{"compound": "a-HfO2 (6.7 OH/nm²)", "system": "reaction O-H* + GaCl3 → O-GaCl2* + HCl at a full inhibitor layer of (dimethylamino)trimethylsilane (bound by SiMe3(NMe2) + H* → SiC3H9* + C2H7N; 2.5 per nm²), 10 Pa gas pressure, 1.19 nm² cell", "method": "transition-state theory on optB88-vdW//r²SCAN+rVV10", "remark": "not checked against measurements; from a constrained structure, not a true saddle; one patch of a glass that a learned potential made; the top may be a constrained point on the way into the layer; with estimated vibrations", "Arrhenius activation energy of the reaction from the adsorbed state (250 °C) [eV]": 1.40, "log10 of the rate constant of the reaction from the adsorbed state in s⁻¹ (250 °C)": -0.4, "log10 of the reaction probability per collision (250 °C)": -1.7}